Interstitial H at the 1/2⟨111⟩ screw dislocation in Ta (space group Im-3m) (Burgers vector 1/2⟨111⟩, line along ⟨111⟩, one defect per 8.5 Å of line) was studied in RPBE on PBEsol geometries (remark: the same calculation in r2SCAN missed its lab check; only the best place tried, as it's hardly bound or is repelled), where its segregation energy to the dislocation, sign chosen so that positive means attraction equals -0.02 eV. Within DFT-r2SCAN, W_Si at an a-type edge threading dislocation in hexagonal SiC (space group P6_3mc) (4H polytype, Burgers vector 1/3⟨11-20⟩, line along [0001], glide plane (1-100), lowest core structure found, one defect per 10.1 Å of line) (remark: this method missed its lab check in Si; may not be converged with the cell's size; a better reconstructed core would probably bind less) is found to have a segregation energy from the bulk (charge state +1) to the dislocation core (charge state 0), Fermi level at mid-gap, sign chosen so that positive means attraction of 4.01 eV, a segregation energy to the dislocation for charge state +1, sign chosen so that positive means attraction of 3.63 eV and a segregation energy to the dislocation for charge state 0, sign chosen so that positive means attraction of 4.04 eV. Sb substituting for P at the In core of a 90° Shockley partial in cubic InP (space group F-43m) (Burgers vector 1/6⟨112⟩, line along ⟨110⟩, glide plane (111), core structure: glide set, with the double-period reconstruction, one defect per 16.7 Å of line) was studied in HSE06 on r2SCAN geometries (remark: the same calculation in r2SCAN missed its lab check in Si; the core shifts or is rebuilt, so it depends on the defects' spacing; includes the potential of a charged line, which depends on the cell), where its dislocation binding energy (positive = attractive), E_F at 64% of the gap above the VBM, charge +2 at the core and 0 in the bulk equals 0.64 eV. Interstitial F at the Ga core of the Lomer edge dislocation in GaAs (space group F-43m) (Burgers vector 1/2⟨110⟩, line along ⟨110⟩, glide plane (001), core structure: 5/7 ring, one defect per 16.0 Å of line) was studied in DFT-r2SCAN (remark: this method missed its lab check in Si; includes the potential of a charged line, which depends on the cell; the crystal between the cell's cores is strongly sheared), where its defect–dislocation interaction energy, attraction counted as positive, Fermi energy 0.24 eV above the valence band edge equals 2.22 eV and its defect–dislocation interaction energy, attraction counted as positive, Fermi energy 0.37 eV above the valence band edge equals 1.96 eV. Within r2SCAN on PBEsol geometries, interstitial oxygen atom at the 1/2⟨111⟩ edge dislocation in cubic Nb (space group Im-3m) (Burgers vector 1/2⟨111⟩, line along ⟨112⟩, glide plane (110), one defect per 8.0 Å of line) (remark: this method missed its lab check in other metals) is found to have a segregation energy to the dislocation, sign chosen so that positive means attraction of 0.16 eV. Within dielectric-dependent r2SCAN hybrid on r2SCAN geometries, Sc on Ga's site at the threading edge (a-type) dislocation in GaN (space group P63mc) (Burgers vector 1/3⟨11-20⟩, line along [0001], glide plane (1-100), core structure: 5/7 ring, one defect per 10.4 Å of line) (remark: the same calculation in r2SCAN missed its lab check in Si) is found to have a segregation energy to the dislocation for charge state 0, sign chosen so that positive means attraction of 1.06 eV. Within HSE06 on r2SCAN geometries, S substituting for Si at the 30° Shockley partial in cubic Si (space group Fd-3m) (Burgers vector 1/6⟨112⟩, line along ⟨110⟩, glide plane (111), core structure: glide set, with its core atoms paired along the line, one defect per 15.4 Å of line) (remark: the same calculation in r2SCAN missed its lab check) is found to have a defect–dislocation interaction energy, attraction counted as positive, Fermi energy 0.16 eV above the valence band edge of 0.27 eV and a defect–dislocation interaction energy, attraction counted as positive, Fermi energy 1.11 eV above the valence band edge of 1.42 eV. Si substituting for As at the Al core of a 30° Shockley partial in cubic AlAs (space group F-43m) (Burgers vector 1/6⟨112⟩, line along ⟨110⟩, glide plane (111), core structure: glide set, with its core atoms paired along the line, one defect per 16.1 Å of line) was studied in HSE06 on r2SCAN geometries (remark: the same calculation in r2SCAN missed its lab check in Si; includes the potential of a charged line, which depends on the cell), where its defect–dislocation interaction energy, attraction counted as positive, Fermi energy 0.86 eV above the valence band edge equals 0.79 eV and its defect–dislocation interaction energy, attraction counted as positive, Fermi energy 1.83 eV above the valence band edge equals 0.05 eV. Within DFT-r2SCAN, interstitial Na at the Cd core of the Frank partial of interstitial type in CdTe (space group F-43m) (Burgers vector 1/3⟨111⟩, line along ⟨110⟩, fault plane (111), lowest core structure found, one defect per 18.5 Å of line) (remark: this method missed its lab check in Si; the core shifts or is rebuilt, so it depends on the defects' spacing; includes the potential of a charged line, which depends on the cell) is found to have a defect–dislocation interaction energy, attraction counted as positive, Fermi energy 0.67 eV above the valence band edge of 0.52 eV and a defect–dislocation interaction energy, attraction counted as positive, Fermi energy 1.15 eV above the valence band edge of 0.52 eV. Within DFT-r2SCAN, Cl on S's site at the Zn core of the 30° Shockley partial in ZnS (space group F-43m) (Burgers vector 1/6⟨112⟩, line along ⟨110⟩, glide plane (111), core structure: glide set, unreconstructed, one defect per 15.2 Å of line) (remark: this method missed its lab check in Si; includes the potential of a charged line, which depends on the cell) is found to have a defect–dislocation interaction energy, attraction counted as positive, Fermi energy 0.99 eV above the valence band edge of -0.27 eV and a defect–dislocation interaction energy, attraction counted as positive, Fermi energy 1.88 eV above the valence band edge of 0.57 eV. Within DFT-r2SCAN, Au substituting for B at the As core of a 30° Shockley partial in cubic BAs (space group F-43m) (Burgers vector 1/6⟨112⟩, line along ⟨110⟩, glide plane (111), core structure: glide set, with its core atoms paired along the line, one defect per 13.5 Å of line) (remark: this method missed its lab check in Si; the clean dislocation would itself be charged) is found to have a segregation energy from the bulk (charge state -1) to the dislocation core (charge state 0), Fermi level at mid-gap, sign chosen so that positive means attraction of 1.97 eV. Mg interstitial at the c-type screw TD in hexagonal AlN (space group P6_3mc) (Burgers vector [0001], line along [0001], lowest core structure found, one defect per 10.0 Å of line) was studied in HSE06 on r2SCAN geometries (remark: the same calculation in r2SCAN missed its lab check in Si; the core shifts or is rebuilt, so it depends on the defects' spacing), where its segregation energy from the bulk (charge state +2) to the dislocation core (charge state 0), Fermi level at mid-gap, sign chosen so that positive means attraction equals 5.85 eV, its segregation energy to the dislocation for charge state +2, sign chosen so that positive means attraction equals 4.30 eV, its segregation energy to the dislocation for charge state 0, sign chosen so that positive means attraction equals 9.60 eV and its segregation energy to the dislocation for charge state -1, sign chosen so that positive means attraction equals 11.35 eV. Within HSE06 on r2SCAN geometries, interstitial Be at the core of the 30° Shockley partial dislocation with Sb core atoms in cubic GaSb (space group F-43m) (Burgers vector 1/6⟨112⟩, line along ⟨110⟩, glide plane (111), core structure: glide set, with its core atoms paired along the line, one defect per 17.3 Å of line) (remark: the same calculation in r2SCAN missed its lab check in Si; an electronic state is unsure) is found to have a defect–dislocation interaction energy, attraction counted as positive, Fermi energy 0.1 eV above the valence band edge of 0.72 eV and a defect–dislocation interaction energy, attraction counted as positive, Fermi energy 0.65 eV above the valence band edge of 0.84 eV. Ga-site Ni in the core of the 90° Ga-core Shockley partial in cubic GaP (space group F-43m) (Burgers vector 1/6⟨112⟩, line along ⟨110⟩, glide plane (111), core structure: glide set, with the double-period reconstruction, one defect per 15.4 Å of line) was studied in DFT-r2SCAN (remark: this method missed its lab check in Si), where its segregation energy from the bulk (charge state -1) to the dislocation core (charge state 0), Fermi level at mid-gap, sign chosen so that positive means attraction equals 0.52 eV, its segregation energy to the dislocation for charge state 0, sign chosen so that positive means attraction equals 0.97 eV and its segregation energy to the dislocation for charge state -1, sign chosen so that positive means attraction equals -0.25 eV. Within HSE06 on r2SCAN geometries, S on Ge's site at the perfect screw dislocation in Ge (space group Fd-3m) (Burgers vector 1/2⟨110⟩, line along ⟨110⟩, core structure: glide set, reconstructed with a double period, one defect per 16.1 Å of line) (remark: the same calculation in r2SCAN missed its lab check in Si; the clean core has a lower form, which was corrected for; an electronic state is unsure) is found to have a dislocation binding energy (positive = attractive), E_F at 48% of the gap above the VBM, charge 0 at the core and +1 in the bulk of 1.60 eV and a segregation energy to the dislocation for charge state 0, sign chosen so that positive means attraction of 1.67 eV. A N vacancy in the core of a perfect screw dislocation in cubic BN (space group F-43m) (Burgers vector 1/2⟨110⟩, line along ⟨110⟩, lowest core structure found, one defect per 10.2 Å of line) was studied in DFT-r2SCAN (remark: this method missed its lab check in Si), where its segregation energy to the dislocation for charge state +1, sign chosen so that positive means attraction equals 2.06 eV, its segregation energy to the dislocation for charge state 0, sign chosen so that positive means attraction equals 3.29 eV and its segregation energy to the dislocation for charge state -1, sign chosen so that positive means attraction equals 4.53 eV. Au_Mo at a ⟨100⟩-type edge dislocation in cubic Mo (space group Im-3m) (Burgers vector ⟨100⟩, line along ⟨011⟩, glide plane (011), one defect per 8.9 Å of line) was studied in RPBE on PBEsol geometries (remark: the same calculation in r2SCAN missed its lab check in other metals), where its segregation energy to the dislocation, sign chosen so that positive means attraction equals 1.54 eV. Te-site S in the core of the 30° Te-core Shockley partial in cubic ZnTe (space group F-43m) (Burgers vector 1/6⟨112⟩, line along ⟨110⟩, glide plane (111), lowest core structure found, one defect per 17.3 Å of line) was studied in dielectric-dependent r2SCAN hybrid on r2SCAN geometries (remark: the same calculation in r2SCAN missed its lab check in Si), where its segregation energy to the dislocation for charge state 0, sign chosen so that positive means attraction equals 0.31 eV.